According to optPBE-vdW, LuHCl [R-3m, #166] has a density of states within about 0.2 eV of the Fermi level of 0.144 states/eV per atom.
According to WC, the (10-10) Pt5Al surface [P-62m, #189] (film 16.6 angstroms in thickness) has a density of states within about 0.2 eV of the Fermi level of 1.040 states/eV per atom.
At the GGA-PBEsol level, Ru5RhPt2 [P3m1, #156] shows a density of states within about 0.2 eV of the Fermi level of 1.016 states/eV per atom, a shear modulus (Hill average) of 121.3 GPa, a Young's modulus (Hill average) of 322.9 GPa, an elastic constant C11 of 554.6 GPa, an elastic constant C12 of 209.2 GPa and an elastic constant C13 of 201.1 GPa.
At the TM level, the (100) surface of Y2Rh2Au [P4/mbm] (3.6 Å film) (remark: doubtful) shows a density of states within about 0.2 eV of the Fermi level of 0.655 states/eV per atom.
At the r2SCAN meta-GGA level, the (11-20) ordered Ba0.5Sr0.5PdP surface [P-3m1, #164] (film 6.2 angstroms in thickness) shows a density of states within about 0.2 eV of the Fermi level of 0.806 states/eV per atom.
According to GGA-PBEsol, SrPdMnGe2 [I-4m2] has a density of states within about 0.2 eV of the Fermi level of 0.513 states/eV per atom, a spin polarisation near the Fermi level of 18.73 %, a shear modulus (Hill average) of 41.83 GPa, a Young's modulus (Hill average) of 106.7 GPa, an elastic constant C11 of 141.4 GPa and an elastic constant C12 of 33.20 GPa.
At the MS-PBEl level, the (1 1 0) TiPdZnAl surface [F-43m, #216] (film 8.7 angstroms in thickness) shows a density of states within about 0.2 eV of the Fermi level of 0.449 states/eV per atom.
According to r2SCAN meta-GGA, the (0 0 1) Hf2Sn surface [I4/mmm, #139] (film 9.6 angstroms in thickness) has a density of states within about 0.2 eV of the Fermi level of 1.436 states/eV per atom.
According to DFT-LDA, the (1 0 0) UAsS surface [I4/mmm, #139] (film 7.6 angstroms in thickness) has a density of states within about 0.2 eV of the Fermi level of 1.972 states/eV per atom, a spin polarisation near the Fermi level of 84.11 % and a largest spin moment on one atom of 1.640 μB.
According to GGA-PBEsol, Pt2NiAg [P4/mmm, #123] has a density of states within about 0.2 eV of the Fermi level of 1.018 states/eV per atom, a mean Fermi velocity of 3.359 10⁵ m/s, a spin polarisation near the Fermi level of -45.69 %, a shear modulus (Hill average) of 70.13 GPa, a Young's modulus (Hill average) of 189.7 GPa and an elastic constant C11 of 350.6 GPa.
At the MGGAC level, the (0 0 1) BaNiSn surface [P2_13, #198] (film 13.7 angstroms in thickness) shows a density of states within about 0.2 eV of the Fermi level of 0.416 states/eV per atom.
According to r2SCAN meta-GGA, the (1 0 0) YAgSi surface [Pnma, #62] (film 14.1 angstroms in thickness) has a density of states within about 0.2 eV of the Fermi level of 0.331 states/eV per atom.
According to DFT-LDA, the (1 1 0) Sc2HfIn surface [P4/mmm, #123] (film 9.2 angstroms in thickness) has a density of states within about 0.2 eV of the Fermi level of 1.208 states/eV per atom.
At the HSE06 hybrid DFT level, the (10-10) Ca2Pd3Sb surface [P6_3/mmc, #194] (film 4.8 angstroms in thickness) shows a density of states within about 0.2 eV of the Fermi level of 0.531 states/eV per atom.
According to DFT-LDA, SnAu [Pm-3m, #221] has a density of states within about 0.2 eV of the Fermi level of 0.427 states/eV per atom and a mean Fermi velocity of 12.53 10⁵ m/s.
According to DFT-LDA, a (110) surface slab of RhZn (roughly 10 angstroms thick) has a density of states within about 0.2 eV of the Fermi level of 0.928 states/eV per atom.
According to GGA-PBEsol, the (0 1 0) CuTiGe surface [Pnma, #62] (film 7.6 angstroms in thickness) has a density of states within about 0.2 eV of the Fermi level of 0.798 states/eV per atom.
According to HSE06 hybrid DFT, the (0001) surface of RuNi2Cu2 [R-3m] (10.2 Å film) has a density of states within about 0.2 eV of the Fermi level of 0.440 states/eV per atom.
According to rMS-RPBEl, the (1 0 0) PdNi4 surface [C2/m, #12] (film 10.8 angstroms in thickness) has a density of states within about 0.2 eV of the Fermi level of 0.939 states/eV per atom, a spin polarisation near the Fermi level of -68.79 % and a largest spin moment on one atom of 0.872 μB.
According to HSE06 hybrid DFT, a (100) surface slab of Cr5Mn (around 13 Å thick, {100} surface in the parent cubic setting, substitutional Mo on the outermost Cr sites) has a density of states within about 0.2 eV of the Fermi level of 0.560 states/eV per atom.
According to GGA-PBEsol, a (100) surface slab of VRh2 (thickness ~10 Å, Pt replacing the outermost Rh atoms) has a density of states within about 0.2 eV of the Fermi level of 1.049 states/eV per atom.
At the TASK level, CuZn3Ga [Cmcm, #63] shows a density of states within about 0.2 eV of the Fermi level of 0.180 states/eV per atom.
At the HSE06 hybrid DFT level, the (1 0 0) UBC surface [Cmcm, #63] (film 9.0 angstroms in thickness) shows a density of states within about 0.2 eV of the Fermi level of 0.470 states/eV per atom.
According to r2SCAN meta-GGA, the (0001) Mn3Fe2Co2 surface [R-3m, #166] (film 13.9 angstroms in thickness) has a density of states within about 0.2 eV of the Fermi level of 1.566 states/eV per atom.
At the WC level, the (1 0 0) TiWSi4 surface [C2/m, #12] (film 13.6 angstroms in thickness) shows a density of states within about 0.2 eV of the Fermi level of 0.530 states/eV per atom.
According to GGA-PBEsol, the (0 1 0) CrAu8Ag2 surface [P-1, #2] (film 9.8 angstroms in thickness) (remark: not the ground state; doubtful) has a density of states within about 0.2 eV of the Fermi level of 0.361 states/eV per atom.
At the r2SCAN meta-GGA level, the (11-20) surface of Hf2CBi [P63/mmc] (8.5 Å film) (remark: doubtful) shows a density of states within about 0.2 eV of the Fermi level of 0.430 states/eV per atom.
At the HSE12+SOC level, Rh2NiGa3 [P4/mmm, #123] shows a density of states within about 0.2 eV of the Fermi level of 0.322 states/eV per atom.
At the GGA-PBEsol level, the (0 0 1) CrCo4 surface [I4/m, #87] (film 3.4 angstroms in thickness) (remark: doubtful: the cells may be in different spin or electronic states, so their differences needn't come from the stated change) shows a density of states within about 0.2 eV of the Fermi level of 1.554 states/eV per atom, a spin polarisation near the Fermi level of -0.79 % and a largest spin moment on one atom of 3.441 μB.
At the GGA-PBEsol level, the (0001) Ti6Bi2N surface [P-3m1, #164] (film 19.2 angstroms in thickness) shows a density of states within about 0.2 eV of the Fermi level of 1.214 states/eV per atom.
At the GGA-PBEsol level, RhCo2Ni [I4/mmm, #139] shows a density of states within about 0.2 eV of the Fermi level of 1.169 states/eV per atom, a mean Fermi velocity of 2.648 10⁵ m/s, a spin polarisation near the Fermi level of -59.95 % and a largest spin moment on one atom of 1.849 μB.
At the r²SCAN+SOC level, the (10-10) Hf2As surface [P-62m, #189] (film 18.7 angstroms in thickness) shows a density of states within about 0.2 eV of the Fermi level of 0.589 states/eV per atom.